Simulation summary

rev-vdW-DF2 gives N(CH₃)₂(a) → CH₃NCH₂(a) + H(a) on the Cu(111) facet a C-H bond length in the transition state (breaking bond) of 1.56 Å, a magnitude of the imaginary vibrational wavenumber at the saddle point, slab kept rigid of 988 cm-1, a net atomic Bader charges summed over the adsorbate in the transition state of -0.35 e and a change in forward activation energy on including zero-point energy of -0.18 eV.